DFT (PBEsol) run on MgYAl4 (space group P-3m1), Au substituting for Mg, 1 in 6 finished: density of states within about 0.4 eV of the Fermi level = 0.445 states/eV per atom
optB86b-vdW run on Ag3Pd2Pt (space group P-3m1), neutral Ag_Pt center, 36-site supercell finished: density of states within about 0.4 eV of the Fermi level = 0.625 states/eV per atom
DFT (r2SCAN) run on AuCu6Sn5 (space group P-6m2) finished: density of states within about 0.4 eV of the Fermi level = 0.353 states/eV per atom
WC run on B4Co2La2Rh3 (space group Fmmm), neutral Rh_La center, 33-site supercell finished: density of states within about 0.4 eV of the Fermi level = 0.373 states/eV per atom